the gas-phase reaction CH3CH2OH + Si(OH)3(Si(OH)3) → SiH(OH)3 + Si(OH)3(OCH2CH3) (second reactant: a molecular model of an oxygen vacancy, which is an Si-Si bond; surface modeled: silica) was studied in PBE0-D3(BJ)//ωB97X-D3(BJ) (remark: not checked against measurements), where its activation enthalpy at 298 K relative to the separated reactants on the singlet surface equals 92.4 kJ mol⁻¹. Ge incorporated on the N sublattice ($\mathrm{Ge_{N}}$) in wurtzite gallium nitride (total magnetic moment 2 μB for q = +3 and 3 μB for q = +2) was studied in HISS (remark: one charge is never the lowest (negative U); the same atoms are lower as another defect; the spin is unsure; a lower electronic state was found; one vibration describes it poorly; such barriers missed their lab check, and real ones can be far lower), where its classical hole-capture energy barrier from the crossing of the configuration-coordinate curves, initial charge +2 equals 0.20 eV. Within r2SCAN, Ru on Hf's site in monoclinic HfO2 in P21/c (charge -2, atom: O with 3 Hf at 2.06 to 2.11 Å, 2.9 Å from the defect) is found to have a ground-state partial charge on oxygen from Bader analysis of -1.30 e and an O Bader charge variation ΔQ with respect to the perfect lattice of 0.05 e. Within transition-state theory on optB88-vdW//r2SCAN+rVV10, the reaction Hf(NMe2)4 → Hf(NMe2)3* + NMe2* (Hf(NMe2)4 = tetrakis(dimethylamido)hafnium) at a full inhibitor layer of butylamine (bound by BuNH2 → C4H10N* + ½ H2; 6.1 per nm²) on bare W(110) surface (1.48 nm² supercell, gas pressure 10 Pa) (remark: not checked against measurements; a surface atom is drawn up, over an unknown barrier; from a constrained structure, not a true saddle; with estimated vibrations) is found to have a log10 of the rate constant from the adsorbed state in s⁻¹ at 250 °C of -83.2. Ga(C$_{2}$H$_{5}$)$_{3}$ + Si$_{2}$H$_{6}$ → Ga(C$_{2}$H$_{5}$)$_{2}$(SiH$_{3}$) + SiH$_{3}$CH$_{2}$CH$_{3}$ (silylation, gas phase) was studied in r2SCAN-D4//ωB97X-D3(BJ) (remark: not checked against measurements), where its ΔH of reaction at 298 K equals -27.3 kJ mol⁻¹. Within RPBE on rescaled rev-vdW-DF2 geometries, substitutional Sn at a lattice site 4.6 Å below the stepped Ir(211) surface (remark: the same calculation in rev-vdW-DF2 missed its lab check on pure metals) is found to have a substitutional energy of Sn at the Ir site (reference states: crystalline α-Sn and Ir) of 0.89 eV. The O vacancy in wurtzite zinc oxide in P6$_{3}$mc, #186 (net charge +2 per defect, number density 1 x 10^20/cm^3, scattering by free charge carriers excluded) was studied in HSE06 (partly with r2SCAN force constants) + T-matrix and Boltzmann transport (remark: the same calculation in r2SCAN missed its lab check on dopants that give free carriers; the defect's scattering is probably a little low; a lower structure may have been missed; this charge state may not be the stable one), where its in-plane (⊥ c) lattice thermal conductivity at 300 K equals 31.0 W/mK and its lattice thermal conductivity along the c axis at 300 K equals 31.8 W/mK. Within B2GP-PLYP-D3(BJ)//ωB97X-D3(BJ), the gas-phase dissociative electron attachment e⁻ + GaMe2(nPr) → GaMe(nPr)⁻ + CH3 (remark: not checked against measurements) is found to have a 0 K thermochemical threshold energy of 2.20 eV.